Computed values

We ran HSE06 on r2SCAN+rVV10 geometries on tetragonal Hf₀.₅Zr₀.₅O₂:Ce (P42/nmc, Ce at 6.25% of cations) (unstressed, disorder represented by a single Hf₁₅Zr₁₅Ce₂O₆₄ quasirandom cell) (remark: the same calculation in r2SCAN+rVV10 missed its lab check) and found that its energy relative to the polar Pca21 phase is 43.5 meV per formula unit.
When the reaction Mo(CO)6 → MoC6O6* (in which its C bonds to the surface's O) on monoclinic ZrO₂(-111), hydroxylated (4.5 bridging OH per nm²) (1.33 nm² surface unit cell) is calculated with r2SCAN+rVV10, the length of the new C-O bond in the product is 1.32 Å.
We ran ωB97M-V//ωB97X-D3(BJ) on the product complex of the gas-phase abstraction TaH3Cp2 + OH → TaH2Cp2 + H2O (total electron spin 1/2) (remark: not checked against measurements; strong spin-orbit coupling is left out) and found that its enthalpy at 298 K relative to the separated reactants is -254.8 kJ/mol.
We ran r2SCAN+rVV10 on a C atom (in C4F5; bonded to 2 F and C, and to Ir of the surface) of reacted hexafluorobutadiene (split into F (on Ir) and C4F5 (on Ir and O)) on (2×2)-O_fcc/Ir(111) at θ_O = 0.25 (adsorbed at an areal density of 0.98/nm²) (remark: other products may be lower) and found that its shortest bond length C-F is 1.37 Å, its longest bond length C-F is 1.38 Å, its bond length C-C is 1.52 Å, its bond length C-Ir (to the surface) is 2.08 Å and its height above the adsorbate-free surface's top heavy atom is 0.8 Å.
We ran r2SCAN on an O atom (bonded to 2 In and 1 Ga at 2.04 to 2.16 Å) in amorphous In-Ga oxide (In:Ga = 2:1) (defect-free, quenched sample 1) (remark: such values missed their lab check; a learned potential made the glass) and found that its quadrupole coupling C_Q of ¹⁷O is 3.86 MHz and its field-gradient asymmetry η is 0.86.
When an isolated Si⁰–Rh⁰ atom pair (lowest state found, referenced to the free atoms) is calculated with scalar-relativistic MP2 (remark: not checked against measurements), the interaction energy (0.2 Å apart) is 11308.7 eV, the interaction energy (0.25 Å apart) is 6929.1 eV, the interaction energy (0.3 Å apart) is 4555.7 eV, the interaction energy (0.35 Å apart) is 3173.9 eV, the interaction energy (0.4 Å apart) is 2258.4 eV and the interaction energy (0.45 Å apart) is 1613.3 eV.
We ran r2SCAN on interstitial hydrogen in amorphous indium gallium zinc oxide (In:Ga:Zn = 1:4:1) (Q = -1, μ3-hydroxo, r(In–O) = 2.08, 2.36 Å, r(Ga–O) = 2.13 Å, shortest r(H···O′) = 2.16 Å) (remark: a learned potential made the glass; this method's wavenumbers just missed their lab check) and found that its harmonic O-H stretch wavenumber is 3722 cm-1, its O-H bond length is 0.965 Å and its Bader charge of H is 0.59 e.
We ran r2SCAN molecular dynamics on one impact of a neutral 50 eV Ar atom on clean Si(100) (p(2×2), buckled dimers) (incident at 30° from the normal, on a line that passes 0.40 Å from Si 0.7 Å below the top and 1.33 Å from Si 1.4 Å below the top, slab at 0 K, at the moment of the greatest force on the projectile) (remark: the slab is thin for this impact; one trajectory, not a mean) and found that its depth of the projectile (below the host's highest atom, negative above it) is -0.40 Å.
We ran PBEsol on copper cluster containing 3 atoms, supported on aluminum(111) (most stable structure located, not reacted with the substrate) (remark: the same calculation in r2SCAN+rVV10 missed its lab check; a cluster changed between flat and heaped in this method) and found that its binding energy per atom against isolated adatoms (positive if bound) is 0.40 eV, its energy to detach one atom as an isolated adatom is 0.74 eV, its energy per atom relative to the bulk metal is 0.52 eV and its binding energy per atom against free atoms (positive if bound) is 3.55 eV.
When an isolated N⁰–S⁰ atom pair (lowest state found, referenced to the free atoms) is calculated with scalar-relativistic Hartree-Fock (remark: not checked against measurements), the interaction energy (0.1 Å apart) is 8471.9 eV, the interaction energy (0.125 Å apart) is 5958.3 eV, the interaction energy (0.15 Å apart) is 4415.5 eV, the interaction energy (0.2 Å apart) is 2672.0 eV, the interaction energy (0.25 Å apart) is 1722.1 eV and the interaction energy (0.3 Å apart) is 1148.8 eV.
We ran RPBE//rev-vdW-DF2 on the NH₃* + O* → NH₂* + OH* step on the (211) surface of Rh (remark: a lower minimum lies just before the saddle) and found that its activation barrier from the separately adsorbed reactants is 0.86 eV.
We ran r2SCAN on an O atom (bonded to 2 In and 1 Zn; 3.77 Å from the defect) at an O vacancy (charge +2; the missing O was bonded to 1 In, 1 Ga and 1 Zn; nearest metals Ga at 2.1 Å, In at 2.5 Å, Zn at 2.5 Å, In at 3.3 Å and Ga at 3.4 Å) in underdense amorphous InGaZnO₄ of density 4.75 g/cm³ (remark: not checked against measurements; a learned potential made the glass; without the cell's charged background, about 0.2 eV higher per unit of positive charge; with the core hole its sign may differ) and found that its initial-state O 1s binding-energy shift (relative to its element's mean in the defect-free film) is 0.14 eV and its initial-state O 1s binding-energy shift (relative to the same atom without the defect) is 0.52 eV.